Q: What does r2SCAN give for V₂Ir₃Pt in Cmmm?
A: The lightness in the CIE L*a*b* color space is 85, the CIE 1976 a* coordinate is 1, the CIELAB b* (+ yellow, − blue) is -2 and the C*ab is 2.

Task: estimate the r2SCAN result for Y₄GaAsS₂ in P2/m.
Answer: lightness in the CIE L*a*b* color space 65, CIE 1976 a* coordinate 1, CIELAB b* (+ yellow, − blue) 4 and C*ab 4

Task: estimate the r2SCAN result for NiGaSb in F4̄3m.
Answer: lightness in the CIE L*a*b* color space 84, CIE 1976 a* coordinate -7, CIELAB b* (+ yellow, − blue) 5 and C*ab 8

Q: What does r2SCAN give for Ti₂PdSi₂ in C2/m?
A: The lightness in the CIE L*a*b* color space is 76, the CIE 1976 a* coordinate is 0.00, the CIELAB b* (+ yellow, − blue) is 3 and the C*ab is 3.

Task: estimate the r2SCAN result for SrCoZn₃ in Pm3̄m.
Answer: lightness in the CIE L*a*b* color space 75, CIE 1976 a* coordinate 5, CIELAB b* (+ yellow, − blue) 11 and C*ab 12

Q: What does r2SCAN give for CaAu₁₁Sn in C2/m?
A: The lightness in the CIE L*a*b* color space is 86, the CIE 1976 a* coordinate is 0.00, the CIELAB b* (+ yellow, − blue) is 14 and the C*ab is 14.

Task: estimate the r2SCAN result for La₃Ni₃Sn in P6₃/m.
Answer: lightness in the CIE L*a*b* color space 81, CIE 1976 a* coordinate 0.00, CIELAB b* (+ yellow, − blue) 5 and C*ab 5

Q: What does r2SCAN give for Ba2CuN2 in I4/mmm?
A: The lightness in the CIE L*a*b* color space is 47, the CIE 1976 a* coordinate is -1, the CIELAB b* (+ yellow, − blue) is -4 and the C*ab is 4.